First-principles data

Q: What does CCSD(T)//ωB97X-D3(BJ) give for the gas-phase silylation SiCl4 + Si2H6 → SiH3SiCl3 + SiH3Cl (remark: not checked against measurements)?
A: The ΔH‡ (298 K, singlet path, vs. separated reactants) is 279.3 kJ mol⁻¹.

Q: What does CCSD(T)//ωB97X-D3(BJ) give for the reaction Si5H12(g) + e⁻ → Si(SiH3)3⁻(g) + SiH3⁺(g) + e⁻ (remark: not checked against measurements)?
A: The thermodynamic threshold (T = 0 K) is 8.76 eV.

Task: estimate the RPBE ΔSCF on r2SCAN+rVV10 geometries result for a Cl atom (bonded to 3 Ru of the surface) of reacted SiHCl3 (split into Cl2Si (on O and Ru), H (on Ru) and Cl (on Ru)) on Ru(0001), with a quarter layer of O in hcp hollows (2×2) (coverage 0.99 per nm²) (remark: its lab check passed, but had no case like this; other products may be lower).
Answer: binding energy of the Cl 2p3/2 photoemission line (zero at the Fermi level, calibrated using one measured line) 198.72 eV

Task: estimate the harmonic transition-state theory on r2SCAN+rVV10//rev-vdW-DF2 result for the reaction cyclo[CH(SiCl2)CHCHCHCH]* → cyclo[CH(SiCl)CHCHCHCH]* + Cl* on Si-terminated TiSi(210) (axes b < c < a) (remark: the same calculation in rev-vdW-DF2 missed its lab check on barriers).
Answer: log10(k1/s⁻¹), forward step, T = 200 °C 11.4, log10(k1/s⁻¹), forward step, T = 300 °C 11.6, log10(k1/s⁻¹), forward step, T = 400 °C 11.8 and log10 kb (s⁻¹ per site, unit coverages) at 300 °C 10.6

Task: estimate the ωB97M-V//ωB97X-D3(BJ) result for the gas-phase dissociation Ru(EtCp)(dmpd)⁺ → Ru(dmpd)⁺ + EtCp (dmpd: 2,4-dimethylpentadienyl) (remark: not checked against measurements).
Answer: fragmentation energy at 0 K 4.45 eV

Task: estimate the HSE06 result for substitutional Hf on the In site in Al7InN8 (space group Cm) (ordered alloy, elemental reference states for all atomic chemical potentials) (remark: a hybrid suits this metal reservoir poorly; not checked against measurements).
Answer: formation energy (EF = Eg/2) -3.50 eV, ground-state defect charge for EF − EV = Eg/2 1 e and ΔEf(q = +1) with the Fermi energy at the VBM -5.78 eV

Q: What does rev-vdW-DF2 give for CH3C(O)O adsorbed on Ir(211)?
A: The adsorbate net charge from Bader charge analysis is -0.47 e, the adsorption-induced work function change at a coverage of one adsorbate per 1.09 nm² is -0.75 eV and the ω_max of the adsorbate (harmonic) is 3076 cm-1.

Q: What does RPBE-D3//r2SCAN+rVV10 give for RuCp2 adsorbed on hydroxylated monoclinic ZrO2(-111), with 4.5 bridging OH per nm² (coverage 0.75 per nm², intact) (remark: not checked against measurements)?
A: The adsorption energy (negative if bound) is -0.87 eV.